Computed values

ωB97M-V/SMD//B3LYP-D4 with no outer waters predicts that [Cr(NH3)(H2O)5]²⁺ in aqueous solution (octahedral, S = 2) has an IAO charge on Cr of 1.28 e, an intrinsic atomic orbital charge on the ammonia ligand of 0.19 e, an average H2O ligand charge (IAO) of 0.11 e, a maximum hydrogen IAO charge of 0.439 e and a net spin population (α − β) on Cr of 3.90.